Calculated properties

Compound; System; Theory; Remark; Result
hydroxylated cubic bixbyite Y2O3(111) (3.1 bridging OH/nm²); "N atom (in C6H18N3Ti; bonded to 2 C and Ti) of the adsorbed product of the step O-H* + Ti(NMe2)4 → O-Ti(NMe2)3* + HNMe2, surface coverage 0.52 nm⁻²"; r²SCAN ΔSCF on r²SCAN+rVV10 geometries; "its lab check passed, but had no case like this; the product may have lower forms"; EB(N 1s) (adsorbate-free surface E_vac = 0, calibrated to one experimental line) 402.38 eV
bare Si(100), with buckled dimers (p(2×2)); "N atom (in C4H10N; bonded to 2 C, and to Si of the surface) of reacted SiH2(NEt2)2 (split into C4H12NSi (on Si) and C4H10N (on Si)), coverage 0.42 per nm²"; r²SCAN ΔSCF on r²SCAN+rVV10 geometries; "its lab check passed, but had no case like this; other products may be lower"; EB(N 1s) (adsorbate-free surface E_vac = 0, calibrated to one experimental line) 402.86 eV
hydroxylated α-Al2O3(0001), with 15.3 bridging OH per nm²; "N atom (in a molecule with no bond to the surface; bonded to 2 C and Si; accepting an H bond from O) of intact adsorbed trimethyl(pyrrolidino)silane, coverage 0.73 per nm²"; PBEsol ΔSCF on r²SCAN+rVV10 geometries; its lab check passed, but had no case like this; EB(N 1s) (adsorbate-free surface E_vac = 0, calibrated to one experimental line) 402.93 eV
distorted form of the adsorbate-free c-TaN(100) surface; N atom (bonded to 2 C and Si) of intact adsorbed SiH3(NiPr2), surface coverage 0.65 nm⁻²; r²SCAN ΔSCF on r²SCAN+rVV10 geometries; "its lab check passed, but had no case like this; the thin slab distorts; the surface is metastable, as it has a lower form; the slab is probably too thin, so it may be 0.4 eV off; at best metastable, as a reacted form is lower; the hole is probably overscreened in this small cell"; "N 1s binding energy (referenced to the Fermi level, calibrated to one measured line) 399.09 eV; N 1s chemical shift referenced to the substrate's own N 1s line 0.67 eV; final-state term of ΔEB(N 1s) relative to the substrate peak 1.27 eV"
clean Ir(111) surface; "N atom (in NH; bonded to H, and to 3 Ir of the surface) of the adsorbed product of the step NH2* → NH* + H* (earlier: NH2 is adsorbed alone), surface coverage 0.98 nm⁻²"; PBEsol ΔSCF on r²SCAN+rVV10 geometries; the product may have lower forms; N 1s binding energy (referenced to the Fermi level, calibrated to one measured line) 398.40 eV
pristine (001) facet of m-HfO2; N atom (bonded to N, and to O and Hf of the surface) of intact adsorbed N2O, surface coverage 0.95 nm⁻²; HSE06 ΔSCF on r²SCAN+rVV10 geometries; "its lab check passed, but had no case like this; the surface is metastable, as it has a lower form; less sure, as electrons probably drifted into a level that the hole pulls down"; EB(N 1s) (adsorbate-free surface E_vac = 0, calibrated to one experimental line) 407.24 eV
Si3N4(0001) (β phase, OH: 6.0 nm⁻², NH: 6.0 nm⁻²); "surface N atom (bonded to 2 H and 2 Si; donating 2 H bonds to O; 1.3 Å below the adsorbate-free surface's top heavy atom) beside intact adsorbed ZrCl4, surface coverage 0.67 nm⁻²"; PBEsol ΔSCF on r²SCAN+rVV10 geometries; "its lab check passed, but had no case like this; the surface is metastable, as it has a lower form; a bond of the surface opens"; "EB(N 1s) (adsorbate-free surface E_vac = 0, calibrated to one experimental line) 405.72 eV; N 1s chemical shift referenced to the substrate's own N 1s line 2.80 eV"
hydroxylated m-ZrO2(-111) slab with 4.5 bridge-bonded OH per nm² of surface; "N atom (in C12H29N3Ta; bonded to 2 C and Ta; N-C 1.47 to 1.48 Å, N-Ta 2.03 Å) of the adsorbed product of the step O-H* + Ta(NtBu)(NEt2)3 → O-Ta(NtBu)(NEt2)2* + HNEt2, surface coverage 0.75 nm⁻²"; PBEsol ΔSCF on r²SCAN+rVV10 geometries; "its lab check passed, but had no case like this; the product may have lower forms"; EB(N 1s) (adsorbate-free surface E_vac = 0, calibrated to one experimental line) 402.77 eV
stack of HfO2 (monoclinic, (010) orientation) between TiN(001) electrodes with its oxygen content raised by 3.7 atoms/nm²; "N atom (bonded to 5 Ti at 2.09 to 2.27 Å and 1 La at 2.87 Å; bonded to the added La; in the electrode's outer plane) at La on Hf's site (2.8 Å into the monoclinic HfO2(010) from the electrode's outer plane) in a stack"; r²SCAN ΔSCF; "atoms' shifts narrowly missed their lab check; one small model of the interface"; "N 1s BE (vs. EF, calibrated to one measured line) 396.65 eV; N 1s core-level shift relative to the mean binding energy inside the defect-free electrode -0.52 eV"
hydroxylated anatase TiO2(001), with 4.7 terminal OH per nm²; "N atom (in C11H24N3Zr; bonded to 2 C and Zr; N-C 1.44 to 1.45 Å, N-Zr 2.11 Å) of reacted ZrCp(NMe2)3 (turned into C11H24N3Zr (with H from the slab, on O)), coverage 0.78 per nm²"; HSE06 ΔSCF on r²SCAN+rVV10 geometries; "its lab check passed, but had no case like this; the real surface's full reconstruction is left out; other products may be lower"; EB(N 1s) (adsorbate-free surface E_vac = 0, calibrated to one experimental line) 402.47 eV
SiO2(101) (α-cristobalite, single SiOH: 4.9 nm⁻²); "N atom (in a molecule with no bond to the surface; bonded to C and W; one of 2 alike) of intact adsorbed W(NtBu)2(NMe2)2, surface coverage 0.61 nm⁻²"; HSE06 ΔSCF on r²SCAN+rVV10 geometries; its lab check passed, but had no case like this; EB(N 1s) (adsorbate-free surface E_vac = 0, calibrated to one experimental line) 402.78 eV
amorphous SiO2 on amorphous InGaZnO4; "added N atom (bonded to 1 Si at 1.74 Å, 1 Ga at 1.94 Å, 1 Zn at 2.00 Å and 1 In at 2.17 Å; at the interface) at an O vacancy with added N (charge -1; at the interface) in a stack"; HSE06 ΔSCF; "atoms' shifts narrowly missed their lab check; one small model of the interface; includes a wider rearrangement of the stack"; XPS binding energy of N 1s from the valence-band edge of amorphous InGaZnO4, with single-line calibration to experiment 394.28 eV
bare Cu2O(111); N atom (bonded to 2 C and Hf) of intact adsorbed HfCp(NMe2)3, coverage 0.81 per nm²; HSE06 ΔSCF on r²SCAN+rVV10 geometries; "its lab check passed, but had no case like this; another termination may be more stable; the surface is metastable, as it has a lower form; partly dissociated, with a bond stretched by over 18%"; EB(N 1s) (adsorbate-free surface E_vac = 0, calibrated to one experimental line) 402.98 eV
bare W(110); "N atom (in NH2; bonded to 2 H, and to 2 W of the surface; one of 2 alike) of the adsorbed product of the step N2H4 → NH2* + NH2* (N2H4 dissociates at its N-N bond), coverage 0.88 per nm²"; r²SCAN ΔSCF on r²SCAN+rVV10 geometries; "its lab check passed, but had no case like this; the product may have lower forms"; N 1s binding energy (referenced to the Fermi level, calibrated to one measured line) 398.26 eV
bare AlN(10-10); "surface N atom (bonded to 4 Al; 0.1 Å below the adsorbate-free surface's top heavy atom) beside intact adsorbed W(CO)6, coverage 1.08 per nm²"; r²SCAN ΔSCF on r²SCAN+rVV10 geometries; "its lab check passed, but had no case like this; at best metastable, as a reacted form is lower; a bond of the surface opens"; "EB(N 1s) (adsorbate-free surface E_vac = 0, calibrated to one experimental line) 401.07 eV; N 1s chemical shift referenced to the substrate's own N 1s line -0.04 eV; N 1s core-level shift excluding final-state screening, relative to the same line of the substrate -0.15 eV; final-state term of ΔEB(N 1s) relative to the substrate peak 0.11 eV"
clean hexagonal La2O3(0001); "N atom (bonded to 2 C and Hf, and to La of the surface; one of 3 alike) of intact adsorbed HfCp(NMe2)3, surface coverage 0.83 nm⁻²"; HSE06 ΔSCF on r²SCAN+rVV10 geometries; "its lab check passed, but had no case like this; a little less sure, as it converged slowly"; EB(N 1s) (adsorbate-free surface E_vac = 0, calibrated to one experimental line) 402.53 eV